An O interstitial in rhombohedral bismuth selenide in No. 166 was studied in HSE06, where its nearest-neighbour O–Se distance, charge state 0 equals 2.09 Å and its nearest-neighbour O–Bi distance, charge state -2 equals 2.21 Å.